Calculated properties

[r2SCAN+rVV10] SbSeSn in P3m1: shear modulus = 23 GPa, Young's modulus = 57 GPa
[DD-RSH-CAM] Be7N6Si in R-3m: calculated band gap = 6.41 eV
[r²SCAN] Bi2F12Rb3Sb in Pna2_1: bulk modulus = 30 GPa
[Boltzmann equation in r2SCAN+rVV10] STe5 in C2, temperature: 300: mean lattice thermal conductivity at 300 K by the Boltzmann equation in r2SCAN = 1.33 W/(m K), lattice thermal conductivity in its worst direction at 300 K by the Boltzmann equation in r2SCAN = 0.84 W/(m K), ratio of the best direction's lattice thermal conductivity to the worst's at 300 K by the Boltzmann equation in r2SCAN = 2.25, mean width of the phonons, as a share of their frequency, at 300 K by the Boltzmann equation in r2SCAN = 2.41 %, share of the lattice thermal conductivity that is tunnelling between modes at 300 K by the Boltzmann equation in r2SCAN = 4.77 %
[r²SCAN] Mo3Re3Tc2Zr4 in Amm2: formation energy = -0.29 eV per atom
[r2SCANh, of the electrons alone, at long wavelengths] F4LiSTa in P4/nmm: birefringence = 0.398, refractive index = 1.625
[r²SCAN] Gd3Ge4LuO14 in R-3m (remark: the magnetic order is undecided): largest atomic moment = 6.81 μB, magnetisation = 0.33 T, lead of parallel spins over the best other order = -3 meV per magnetic atom
[r²SCAN] C9CaN18Na12Sr2(02-21) slab in P-3m1: surface energy = 0.82 J/m²
[r²SCAN] N16W3Y6Zr3 in Pm: volume = 15.1 Å³ per atom
[r²SCAN] Hg6Cd in R-3: bulk modulus = 27 GPa
[r²SCAN] Co2Ni in Pnma: largest atomic moment = 1.96 μB, size of the spin polarisation at Fermi level = 60 %, lead of parallel spins over the best other order = 140 meV per magnetic atom
[r2SCAN+U] Mg2VO3 in C2/m: free path beyond which half of the heat is carried at 300 K by the Boltzmann equation in r2SCAN+U = 51.0 nm, share of the heat-carrying phonons' scattering that is by four-phonon collisions at 300 K by the Boltzmann equation in r2SCAN+U = 5.2 %
[r²SCAN] CrB-type ScSi in Cmcm, (010) surface: surface energy = 1.21 J/m²
[r2SCAN+rVV10] In4SbTe3 in Pm-3m: width of the hyperbolic range of photon energy = 0.00 eV, chroma C* = 9, lightness L* = 76, redness a* = 3, yellowness b* = -9, least plasma energy over polarisations = 6.16 eV
[r²SCAN] CaNbO6TiTl in R3: volume = 12.7 Å³ per atom
[r²SCAN] Al2FeMn in Fm-3m, no spin: volume = 11.8 Å³ per atom